Within r2SCAN, Si-site Ti at the symmetric tilt grain boundary with (114) boundary plane and [1-10] tilt axis in C11b MoSi2 (one solute atom per 0.81 nm²) (remark: not checked against measurements) is found to have a segregation energy from a substitutional site in bulk MoSi2 (negative if bound) (most stable site) of -1.49 eV.

Within r2SCAN, Mn-for-Si substitution at the commensurate tetragonal MoSi2(110)/β-Si3N4(0001) interface (substituting on the most compressed Si site, one solute atom per 0.53 nm², matched at 3:1 surface cells, rotated by 29.9°, Si3N4 strained by 3.1% and 2.8%) (remark: not checked against measurements; an idealized interface, with no sites tried inside the Si3N4) is found to have a segregation energy from a substitutional site in bulk MoSi2 (negative if bound) of -0.68 eV.